Computed values

KAlS₂ [C2/c, No. 15] was studied in PBEsol+D3(BJ), where its electron band mass equals 0.33 m_e.
MgBeSe₂ [Cm, No. 8] was studied in OFR2 (remark: doubtful), where its electron band mass equals 0.44 m_e.
Within rVV10, a 2D sheet of MnS₂O₆F₂ [P3̄, No. 147] (number of layers: 2) (remark: doubtful) is found to have an electron band mass of 7.25 m_e.
Within LDA, Al₄SeS₅ [Cm, No. 8] is found to have an electron band mass of 0.53 m_e.
Al₂SiGeO₆ [P31m, No. 157] was studied in HSE12, where its electron band mass equals 0.44 m_e.
Within GGA-PBEsol, Mg2Zn8Se2Te5S3 [Pm] is found to have an electron band mass of 0.12 m_e.
CdAlCl4 [P-1] was studied in r2SCAN+D3(BJ), where its electron band mass equals 0.79 m_e.
Within r²SCAN, WTe₃O₁₂ [R3̄, No. 148] is found to have an electron band mass of 0.53 m_e.
Sr₂Cu₂OSeF₂ [P4mm, No. 99] was studied in r²SCAN, where its electron band mass equals 0.35 m_e.
Cd₅SSe₄ [I4̄, No. 82] was studied in vdW-DF2, where its electron band mass equals 0.06 m_e.
Within HSE12s, BaSn₂Te₃ [P1̄, No. 2] (remark: doubtful) is found to have an electron band mass of 0.16 m_e.
K₂Ag₂ZrTe₄ [C222, No. 21] was studied in r²SCAN (remark: doubtful), where its electron band mass equals 0.63 m_e.
Cd₆Zn₆S₉Te₂Se [P31m, No. 157] was studied in r²SCAN, where its electron band mass equals 0.16 m_e.
Within GLLB-SC, Sn3S4Se2 [C2/m] (remark: doubtful) is found to have an electron band mass of 0.40 m_e.
Within GGA-PBEsol, Ir₄BiSb₃Se₄ [R3, No. 146] is found to have an electron band mass of 0.26 m_e.
Within r²SCAN, Li6P2Te7Se [Pm] is found to have an electron band mass of 0.76 m_e.
Within GGA-PBEsol, Ba3In2O4S2 [I4/mmm] is found to have an electron band mass of 0.17 m_e.
Within sX-LDA, Sc₂Se₃ [R3̄m, No. 166] is found to have an electron band mass of 0.59 m_e.
Within HSE06+D3(BJ), a 2D sheet of Ge₃As₂P [C2/m, No. 12] (number of layers: 2) is found to have an electron band mass of 0.28 m_e.
Within HSE, ThNiPb [F4̄3m, No. 216] is found to have an electron band mass of 0.24 m_e.
Ag₂Al₂SeS₃ [C2, No. 5] was studied in r²SCAN, where its electron band mass equals 0.22 m_e.
MgCdTe₂ [I4̄2d, No. 122] was studied in HSE, where its electron band mass equals 0.15 m_e.
Within HSE06+D3, HgPF₆Br [P1, No. 1] is found to have an electron band mass of 0.46 m_e.
Within GAM, Fr₂HCl [R3̄m, No. 166] is found to have an electron band mass of 0.45 m_e.